Calculated properties

Q: What does r2SCAN on HSE06 geometries give for an As vacancy defect complexed with a Be atom occupying a Ga lattice site (Vac<sub>As</sub>–Be<sub>Ga</sub>) in zinc blende GaAs (charge +1, spin 1/2, about Cs symmetry) (remark: this charge is never the stable one)?
A: The total spin population on the As atoms is 0.26 electrons, the total spin population on the Be atoms is 0.03 electrons and the total spin population on the Ga atoms is 0.70 electrons.

Task: estimate the HSE06 result for a Mn atom occupying a Ga lattice site complexed with an As atom occupying a N lattice site (Mn<sub>Ga</sub>–As<sub>N</sub>) in wurtzite GaN [P6<sub>3</sub>mc] (charge 0, spin 2, about C3v symmetry).
Answer: total spin population on the As atoms -0.20 electrons, total spin population on the Ga atoms 0.07 electrons, total spin population on the Mn atoms 3.96 electrons and total spin population on the N atoms 0.16 electrons